According to HSE06-D3(BJ)//r2SCAN+rVV10, the reaction Ca* + 2 F* + SiI4(g) → Ca vacancy + CaFI(g) + SiFI3(g) at a top Ca atom (originally bonded to 7 F) on (111) CaF2 surface (1.52 nm² cell) (remark: r2SCAN+rVV10 missed its lab check on which materials etch) has a ΔE_overall per atom removed of 5.60 eV. At the ωB97M-V//r2SCAN+rVV10 level, the etch reaction CrF3(s) + 3 Hacac(g) → Cr(acac)3(g) + 3 HF(g) of bulk CrF3 (R-3c) (remark: only r2SCAN+rVV10 has a lab check's verdict) shows a ΔE_overall per atom removed of 1.21 eV. At the HSE06-D3(BJ)//r2SCAN+rVV10 level, the etch reaction MgF2(s) + H(Me2amd)(g) → MgF(Me2amd)(g) + HF(g) (Me2amd = N,N'-dimethylacetamidinate) of bulk MgF2 (P42/mnm) (remark: only r2SCAN+rVV10 has a lab check's verdict) shows a ΔE_overall per atom removed of 4.11 eV. According to HSE06-D3(BJ)//r2SCAN+rVV10, the reaction La* + 3 Cl* + 2 HNMe2(g) → La vacancy + LaCl(NMe2)2(g) + 2 HCl(g) at a top La atom (originally bonded to 8 Cl) on (10-10) LaCl3 surface (1.96 nm² cell) (remark: r2SCAN+rVV10 missed its lab check on which materials etch) has a ΔE_overall per atom removed of 7.83 eV. According to r2SCAN+rVV10, the reaction Al* + 3 F* + Si(CH3)3(OCH3)(g) → Al vacancy + AlF2(OCH3)(g) + SiF(CH3)3(g) at a top Al atom (originally bonded to 3 F and 3 O) on fluorinated α-Al2O3(0001), with 10.2 F per nm² (in a rebuilt form of the surface, 1.37 nm² cell) (remark: this method missed its lab check on which materials etch; the surface has many rebuilt forms, and lower ones may exist) has a ΔE_overall per atom removed of 4.74 eV. According to r2SCAN+rVV10, the reaction Zr* + 4 F* + 3 CF3COOH(g) → ZrF(CF3COO)3(g) + 3 HF(g) at the added Zr atom (originally bonded to 6 F) on β-ZrF4(100) with one extra ZrF4 unit (1.54 nm² cell) (remark: this method missed its lab check on which materials etch) has a ΔE_overall per atom removed of 2.58 eV. At the r2SCAN+rVV10 level, the reaction Ba* + 2 F* + 2 CH4(g) → Ba vacancy + Ba(CH3)2(g) + 2 HF(g) at a top Ba atom (originally bonded to 7 F) on (111) BaF2 surface (1.48 nm² cell) (remark: this method missed its lab check on which materials etch) shows a ΔE_overall per atom removed of 11.81 eV. At the RPBE//r2SCAN+rVV10 level, the reaction Zr* + 4 F* + 4 H2(g) → Zr vacancy + ZrH4(g) + 4 HF(g) at a top Zr atom (originally bonded to 6 F) on (-111) surface of β-ZrF4 (1.80 nm² cell) (remark: r2SCAN+rVV10 missed its lab check on which materials etch) shows a ΔE_overall per atom removed of 9.64 eV. According to rev-vdW-DF2//r2SCAN+rVV10, the etch reaction PbF2(s) + 2 NH3(g) → PbF2(NH3)2(g) of PbF2 (bulk) (Fm-3m) (remark: only r2SCAN+rVV10 has a lab check's verdict) has a ΔE_overall per atom removed of 0.83 eV. According to HSE06-D3(BJ)//r2SCAN+rVV10, the reaction Ti* + 4 F* + HNMe2(g) → Ti vacancy + TiF3(NMe2)(g) + HF(g) at a top Ti atom (originally bonded to 4 O and 2 F) on fluorinated anatase TiO2(101), with 10.3 F per nm² (1.16 nm² cell) (remark: r2SCAN+rVV10 missed its lab check on which materials etch) has a ΔE_overall per atom removed of 4.37 eV. According to RPBE//r2SCAN+rVV10, the reaction Zr* + 4 F* + 2 pyridine(g) → Zr vacancy + ZrF4(py)2(g) (py = pyridine) at a top Zr atom (originally bonded to 6 F; already out on the surface, 6.4 Å from its lattice site) on fluorinated m-ZrO2(-111) with 18.0 F/nm² (in a rebuilt form of the surface, 1.33 nm² cell) (remark: not checked against measurements; the surface has many rebuilt forms, and lower ones may exist; the surface is metastable, as it has a lower form) has a ΔE_overall per atom removed of -0.18 eV. At the RPBE//r2SCAN+rVV10 level, the etch reaction MnCl2(s) + HBr(g) → MnClBr(g) + HCl(g) of MnCl2 (bulk) (R-3m) (remark: only r2SCAN+rVV10 has a lab check's verdict) shows a ΔE_overall per atom removed of 0.76 eV. At the ωB97M-V//r2SCAN+rVV10 level, the reaction Y* + 3 F* + 3 Sn(acac)2(g) → Y(acac)3(g) + 3 SnF(acac)(g) at the added Y atom (originally bonded to 6 F) on YF3(010) with a single YF3 unit added (1.66 nm² cell) (remark: r2SCAN+rVV10 missed its lab check on which materials etch) shows a ΔE_overall per atom removed of 1.34 eV. According to RPBE//r2SCAN+rVV10, the reaction Sn* + 4 F* + H2O(g) → Sn vacancy + SnF3(OH)(g) + HF(g) at a top Sn atom (originally bonded to 6 F) on (001) SnF4 surface (1.65 nm² cell) (remark: r2SCAN+rVV10 missed its lab check on which materials etch) has a ΔE_overall per atom removed of 1.69 eV. According to ωB97M-V//r2SCAN+rVV10, the etch reaction GaF3(s) + 2 C2H6(g) → GaF(C2H5)2(g) + 2 HF(g) of GaF3 (bulk) (R-3c) (remark: only r2SCAN+rVV10 has a lab check's verdict) has a ΔE_overall per atom removed of 4.38 eV. At the ωB97M-V//r2SCAN+rVV10 level, the reaction Al* + 3 F* + 2 CO(g) → Al vacancy + AlF3(CO)2(g) at a top Al atom (originally bonded to 6 F) on alpha-AlF3 (01-12), 6-fold coordinated site (1.92 nm² cell) (remark: not checked against measurements) shows a ΔE_overall per atom removed of 4.55 eV.